According to HISS, KIO3 [R-3] has a band gap calculated with HISS of 6.28 eV and an offset of the lowest direct gap above the band gap calculated with HISS of 0.15 eV. Measurements on KIO3 (P1) find an optical gap of 4.02 eV (single crystal, 298 K, optical absorption edge).
According to r2SCAN+rVV10, Mg3Si2O5(OH)4 [P31m] has a net spin moment of 0.00 μ_B/atom.
According to r2SCAN+rVV10, Hg4BClF3 [No. 1] has a cell volume per atom of 20.8 A^3/atom.
At the LDA level, BaZn2WN4 [No. 121] shows a cell volume per atom of 13.6 A^3/atom.